According to LAK + Boltzmann transport with a constant mean free path, SrPd₄B (Pnma) (relaxed using the r2SCAN functional, b the shortest axis and c the longest) (remark: the same calculation in r2SCAN missed its lab check; the mean Hall coefficient's sign depends on the scattering that is assumed; so anisotropic that a polycrystal's value can lie far from the mean) has an initial slope dρ_H/dB of the ordinary Hall resistivity for B ∥ a at 295 K (negative if electron-like) of 8.37 ×10⁻¹⁰ m³/C, an ordinary low-field Hall coefficient RH for B ∥ b at 295 K (negative for electrons) of -3.07 ×10⁻¹⁰ m³/C, a normal Hall coefficient at 295 K in a weak magnetic field parallel to c (negative for n-type conduction) of -7.02 ×10⁻¹⁰ m³/C and an ordinary RH at 295 K (low-field limit, directional average, negative if electron-like) of -0.574 ×10⁻¹⁰ m³/C.

At the r2SCAN + spin-orbit coupling + Boltzmann transport with a constant mean free path level, Cu₂SnTe₃ (Imm2) (r²SCAN geometry, a < c < b setting) (remark: the same calculation in r2SCAN missed its lab check; without dispersion, so weakly bound layers or chains may lie too far apart; its Fermi surface is small, so slight doping could change this greatly; it has a gap, or nearly one, in some functional, so may be no metal; a component's sign depends on the scattering that is assumed; so anisotropic that a polycrystal's value can lie far from the mean) shows an initial slope dρ_H/dB of the ordinary Hall resistivity for B ∥ a at 295 K (negative if electron-like) of -65.4 ×10⁻¹⁰ m³/C, an ordinary low-field Hall coefficient RH for B ∥ b at 295 K (negative for electrons) of 2.98 ×10⁻¹⁰ m³/C, a normal Hall coefficient at 295 K in a weak magnetic field parallel to c (negative for n-type conduction) of -96.5 ×10⁻¹⁰ m³/C and an ordinary RH at 295 K (low-field limit, directional average, negative if electron-like) of -53.0 ×10⁻¹⁰ m³/C.

According to r2SCAN + Boltzmann transport with a constant mean free path, Lu₃Ni₇B₂ (P6₃/mmc) (relaxed using the r2SCAN functional) (remark: this method missed its lab check) has an initial slope dρ_H/dB of the ordinary Hall resistivity for B ∥ a at 295 K (negative if electron-like) of -3.46 ×10⁻¹⁰ m³/C, a normal Hall coefficient at 295 K in a weak magnetic field parallel to c (negative for n-type conduction) of -0.343 ×10⁻¹⁰ m³/C and an ordinary RH at 295 K (low-field limit, directional average, negative if electron-like) of -2.42 ×10⁻¹⁰ m³/C.

At the HSE06 + Boltzmann transport with a constant mean free path level, SrPtIn (Pnma) (relaxed using the r2SCAN functional, b the shortest axis and c the longest) (remark: the same calculation in r2SCAN missed its lab check; so anisotropic that a polycrystal's value can lie far from the mean) shows an initial slope dρ_H/dB of the ordinary Hall resistivity for B ∥ a at 295 K (negative if electron-like) of 3.30 ×10⁻¹⁰ m³/C, an ordinary low-field Hall coefficient RH for B ∥ b at 295 K (negative for electrons) of -4.75 ×10⁻¹⁰ m³/C, a normal Hall coefficient at 295 K in a weak magnetic field parallel to c (negative for n-type conduction) of 2.61 ×10⁻¹⁰ m³/C and an ordinary RH at 295 K (low-field limit, directional average, negative if electron-like) of 0.388 ×10⁻¹⁰ m³/C.

According to LAK + Boltzmann transport with a constant relaxation time, Pt₈In₂As (P4/mmm) (relaxed using the r2SCAN functional) (remark: the same calculation in r2SCAN missed its lab check on Hall coefficients for a constant mean free path) has an initial slope dρ_H/dB of the ordinary Hall resistivity for B ∥ a at 295 K (negative if electron-like) of 5.14 ×10⁻¹⁰ m³/C, a normal Hall coefficient at 295 K in a weak magnetic field parallel to c (negative for n-type conduction) of 8.87 ×10⁻¹⁰ m³/C and an ordinary RH at 295 K (low-field limit, directional average, negative if electron-like) of 6.38 ×10⁻¹⁰ m³/C.

According to LAK + Boltzmann transport with a constant mean free path, divanadium phosphide (Pnma) (relaxed using the r2SCAN functional, b the shortest axis and c the longest) (remark: the same calculation in r2SCAN missed its lab check) has an initial slope dρ_H/dB of the ordinary Hall resistivity for B ∥ a at 295 K (negative if electron-like) of -1.29 ×10⁻¹⁰ m³/C, an ordinary low-field Hall coefficient RH for B ∥ b at 295 K (negative for electrons) of -1.40 ×10⁻¹⁰ m³/C, a normal Hall coefficient at 295 K in a weak magnetic field parallel to c (negative for n-type conduction) of -1.58 ×10⁻¹⁰ m³/C and an ordinary RH at 295 K (low-field limit, directional average, negative if electron-like) of -1.42 ×10⁻¹⁰ m³/C.

At the LAK + Boltzmann transport with a constant relaxation time level, La3Pt2 (R-3) (r2SCAN structure) (remark: the same calculation in r2SCAN missed its lab check on Hall coefficients for a constant mean free path; the mean Hall coefficient's sign depends on the scattering that is assumed) shows an initial slope dρ_H/dB of the ordinary Hall resistivity for B ∥ a at 295 K (negative if electron-like) of 0.285 ×10⁻¹⁰ m³/C, a normal Hall coefficient at 295 K in a weak magnetic field parallel to c (negative for n-type conduction) of 5.14 ×10⁻¹⁰ m³/C and an ordinary RH at 295 K (low-field limit, directional average, negative if electron-like) of 1.90 ×10⁻¹⁰ m³/C.

At the r2SCAN + spin-orbit coupling + Boltzmann transport with a constant relaxation time level, pentamagnesium digallide (Ibam) (geometry optimized at the r²SCAN level, axis convention c < a < b) (remark: the same calculation in r2SCAN missed its lab check on Hall coefficients for a constant mean free path; the mean Hall coefficient's sign depends on the scattering that is assumed) shows an initial slope dρ_H/dB of the ordinary Hall resistivity for B ∥ a at 295 K (negative if electron-like) of -1.16 ×10⁻¹⁰ m³/C, an ordinary low-field Hall coefficient RH for B ∥ b at 295 K (negative for electrons) of -2.31 ×10⁻¹⁰ m³/C, a normal Hall coefficient at 295 K in a weak magnetic field parallel to c (negative for n-type conduction) of 0.823 ×10⁻¹⁰ m³/C and an ordinary RH at 295 K (low-field limit, directional average, negative if electron-like) of -0.884 ×10⁻¹⁰ m³/C.

At the r2SCAN + spin-orbit coupling + Boltzmann transport with a constant mean free path level, CaIrSn₂ (Cmcm) (r²SCAN geometry, a < c < b setting) (remark: the same calculation in r2SCAN missed its lab check) shows an initial slope dρ_H/dB of the ordinary Hall resistivity for B ∥ a at 295 K (negative if electron-like) of 0.106 ×10⁻¹⁰ m³/C, an ordinary low-field Hall coefficient RH for B ∥ b at 295 K (negative for electrons) of 8.01 ×10⁻¹⁰ m³/C, a normal Hall coefficient at 295 K in a weak magnetic field parallel to c (negative for n-type conduction) of 2.74 ×10⁻¹⁰ m³/C and an ordinary RH at 295 K (low-field limit, directional average, negative if electron-like) of 3.62 ×10⁻¹⁰ m³/C.

At the r2SCAN + Boltzmann transport with a constant relaxation time level, BaMg2Sn2 (P4/nmm) (r2SCAN structure) (remark: this method missed its lab check on Hall coefficients for a constant mean free path; a component's sign depends on the scattering that is assumed; may not be converged; so anisotropic that a polycrystal's value can lie far from the mean) shows an initial slope dρ_H/dB of the ordinary Hall resistivity for B ∥ a at 295 K (negative if electron-like) of 17.8 ×10⁻¹⁰ m³/C, a normal Hall coefficient at 295 K in a weak magnetic field parallel to c (negative for n-type conduction) of -0.118 ×10⁻¹⁰ m³/C and an ordinary RH at 295 K (low-field limit, directional average, negative if electron-like) of 11.8 ×10⁻¹⁰ m³/C.

At the LAK + Boltzmann transport with a constant relaxation time level, CaGa₂Al₂ (I4/mmm) (relaxed using the r2SCAN functional) (remark: the same calculation in r2SCAN missed its lab check on Hall coefficients for a constant mean free path; the mean Hall coefficient's sign depends on the scattering that is assumed; so anisotropic that a polycrystal's value can lie far from the mean) shows an initial slope dρ_H/dB of the ordinary Hall resistivity for B ∥ a at 295 K (negative if electron-like) of 2.87 ×10⁻¹⁰ m³/C, a normal Hall coefficient at 295 K in a weak magnetic field parallel to c (negative for n-type conduction) of -1.89 ×10⁻¹⁰ m³/C and an ordinary RH at 295 K (low-field limit, directional average, negative if electron-like) of 1.29 ×10⁻¹⁰ m³/C.

At the HSE06 + Boltzmann transport with a constant mean free path level, La₂Ni₂In (P4/mbm) (relaxed using the r2SCAN functional) (remark: the same calculation in r2SCAN missed its lab check; the mean Hall coefficient's sign depends on the scattering that is assumed) shows an initial slope dρ_H/dB of the ordinary Hall resistivity for B ∥ a at 295 K (negative if electron-like) of 2.43 ×10⁻¹⁰ m³/C, a normal Hall coefficient at 295 K in a weak magnetic field parallel to c (negative for n-type conduction) of 2.03 ×10⁻¹⁰ m³/C and an ordinary RH at 295 K (low-field limit, directional average, negative if electron-like) of 2.29 ×10⁻¹⁰ m³/C.

According to r2SCAN + spin-orbit coupling + Boltzmann transport with a constant relaxation time, TaIrTe4 (Pmn21) (r2SCAN structure, axes a < b < c) (remark: the same calculation in r2SCAN missed its lab check on Hall coefficients for a constant mean free path; without dispersion, so weakly bound layers or chains may lie too far apart; its Fermi surface is small, so slight doping could change this greatly; a component's sign depends on the scattering that is assumed; so anisotropic that a polycrystal's value can lie far from the mean; numerically unsure, as it hardly conducts in one direction) has an initial slope dρ_H/dB of the ordinary Hall resistivity for B ∥ a at 295 K (negative if electron-like) of 758 ×10⁻¹⁰ m³/C, an ordinary low-field Hall coefficient RH for B ∥ b at 295 K (negative for electrons) of 168 ×10⁻¹⁰ m³/C, a normal Hall coefficient at 295 K in a weak magnetic field parallel to c (negative for n-type conduction) of -67.7 ×10⁻¹⁰ m³/C and an ordinary RH at 295 K (low-field limit, directional average, negative if electron-like) of 286 ×10⁻¹⁰ m³/C.

According to PBEsol + Boltzmann transport with a constant relaxation time, Pd₅AgP (P4/mmm) (relaxed using the r2SCAN functional) (remark: the same calculation in r2SCAN missed its lab check on Hall coefficients for a constant mean free path) has an initial slope dρ_H/dB of the ordinary Hall resistivity for B ∥ a at 295 K (negative if electron-like) of -1.56 ×10⁻¹⁰ m³/C, a normal Hall coefficient at 295 K in a weak magnetic field parallel to c (negative for n-type conduction) of -1.94 ×10⁻¹⁰ m³/C and an ordinary RH at 295 K (low-field limit, directional average, negative if electron-like) of -1.69 ×10⁻¹⁰ m³/C.

At the HSE06 + Boltzmann transport with a constant relaxation time level, SrCu (P6₃/mmc) (relaxed using the r2SCAN functional) (remark: the same calculation in r2SCAN missed its lab check on Hall coefficients for a constant mean free path; without dispersion, so weakly bound layers or chains may lie too far apart) shows an initial slope dρ_H/dB of the ordinary Hall resistivity for B ∥ a at 295 K (negative if electron-like) of -3.11 ×10⁻¹⁰ m³/C, a normal Hall coefficient at 295 K in a weak magnetic field parallel to c (negative for n-type conduction) of 3.16 ×10⁻¹⁰ m³/C and an ordinary RH at 295 K (low-field limit, directional average, negative if electron-like) of -1.02 ×10⁻¹⁰ m³/C.

At the r2SCAN + spin-orbit coupling + Boltzmann transport with a constant mean free path level, mitrofanovite Pt₃Te₄ (relaxed using the r2SCAN functional) (remark: the same calculation in r2SCAN missed its lab check; without dispersion, so weakly bound layers or chains may lie too far apart; so anisotropic that a polycrystal's value can lie far from the mean) shows an initial slope dρ_H/dB of the ordinary Hall resistivity for B ∥ a at 295 K (negative if electron-like) of 4.08 ×10⁻¹⁰ m³/C, a normal Hall coefficient at 295 K in a weak magnetic field parallel to c (negative for n-type conduction) of 4.54 ×10⁻¹⁰ m³/C and an ordinary RH at 295 K (low-field limit, directional average, negative if electron-like) of 4.24 ×10⁻¹⁰ m³/C.

At the r2SCAN + spin-orbit coupling + Boltzmann transport with a constant relaxation time level, BaAu₅ (P6/mmm) (relaxed using the r2SCAN functional) (remark: the same calculation in r2SCAN missed its lab check on Hall coefficients for a constant mean free path; a component's sign depends on the scattering that is assumed; so anisotropic that a polycrystal's value can lie far from the mean) shows an initial slope dρ_H/dB of the ordinary Hall resistivity for B ∥ a at 295 K (negative if electron-like) of -0.546 ×10⁻¹⁰ m³/C, a normal Hall coefficient at 295 K in a weak magnetic field parallel to c (negative for n-type conduction) of -3.45 ×10⁻¹⁰ m³/C and an ordinary RH at 295 K (low-field limit, directional average, negative if electron-like) of -1.51 ×10⁻¹⁰ m³/C.

According to HSE06 + Boltzmann transport with a constant mean free path, hcp sodium (relaxed using the r2SCAN functional) (remark: the same calculation in r2SCAN missed its lab check) has an initial slope dρ_H/dB of the ordinary Hall resistivity for B ∥ a at 295 K (negative if electron-like) of -2.35 ×10⁻¹⁰ m³/C, a normal Hall coefficient at 295 K in a weak magnetic field parallel to c (negative for n-type conduction) of -2.35 ×10⁻¹⁰ m³/C and an ordinary RH at 295 K (low-field limit, directional average, negative if electron-like) of -2.35 ×10⁻¹⁰ m³/C.

At the r2SCAN + spin-orbit coupling + Boltzmann transport with a constant mean free path level, YRhSi (Pnma) (relaxed using the r2SCAN functional, b the shortest axis and c the longest) (remark: the same calculation in r2SCAN missed its lab check) shows an initial slope dρ_H/dB of the ordinary Hall resistivity for B ∥ a at 295 K (negative if electron-like) of 2.48 ×10⁻¹⁰ m³/C, an ordinary low-field Hall coefficient RH for B ∥ b at 295 K (negative for electrons) of 2.38 ×10⁻¹⁰ m³/C, a normal Hall coefficient at 295 K in a weak magnetic field parallel to c (negative for n-type conduction) of -3.71 ×10⁻¹⁰ m³/C and an ordinary RH at 295 K (low-field limit, directional average, negative if electron-like) of 0.382 ×10⁻¹⁰ m³/C.

At the LAK + Boltzmann transport with a constant mean free path level, B2 MgPd (relaxed using the r2SCAN functional) (remark: the same calculation in r2SCAN missed its lab check; the lattice has imaginary phonons at 295 K in one or more functionals) shows an ordinary Hall coefficient R0 in the weak-field limit at 295 K (negative for electron-like carriers) of -0.559 ×10⁻¹⁰ m³/C.

At the LAK + Boltzmann transport with a constant mean free path level, NaHg₂ (P6/mmm) (relaxed using the r2SCAN functional) (remark: the same calculation in r2SCAN missed its lab check; the lattice has imaginary phonons at 295 K in one or more functionals; a component's sign depends on the scattering that is assumed) shows an initial slope dρ_H/dB of the ordinary Hall resistivity for B ∥ a at 295 K (negative if electron-like) of -0.983 ×10⁻¹⁰ m³/C, a normal Hall coefficient at 295 K in a weak magnetic field parallel to c (negative for n-type conduction) of -0.140 ×10⁻¹⁰ m³/C and an ordinary RH at 295 K (low-field limit, directional average, negative if electron-like) of -0.702 ×10⁻¹⁰ m³/C.

At the HSE06 + Boltzmann transport with a constant mean free path level, L12 scandium trialuminide (Pm-3m) (relaxed using the r2SCAN functional) (remark: the same calculation in r2SCAN missed its lab check) shows an ordinary Hall coefficient R0 in the weak-field limit at 295 K (negative for electron-like carriers) of -0.301 ×10⁻¹⁰ m³/C.

At the r2SCAN + Boltzmann transport with a constant relaxation time level, Li₅In₄ (P-3m1) (relaxed using the r2SCAN functional) (remark: this method missed its lab check on Hall coefficients for a constant mean free path) shows an initial slope dρ_H/dB of the ordinary Hall resistivity for B ∥ a at 295 K (negative if electron-like) of 4.15 ×10⁻¹⁰ m³/C, a normal Hall coefficient at 295 K in a weak magnetic field parallel to c (negative for n-type conduction) of 7.62 ×10⁻¹⁰ m³/C and an ordinary RH at 295 K (low-field limit, directional average, negative if electron-like) of 5.30 ×10⁻¹⁰ m³/C.

At the r2SCAN + spin-orbit coupling + Boltzmann transport with a constant relaxation time level, Ni₁₃Ga₉ (C2/m) (r2SCAN-relaxed structure, b < c < a) (remark: the same calculation in r2SCAN missed its lab check on Hall coefficients for a constant mean free path) shows an ordinary RH at 295 K (low-field limit, directional average, negative if electron-like) of -0.004 ×10⁻¹⁰ m³/C.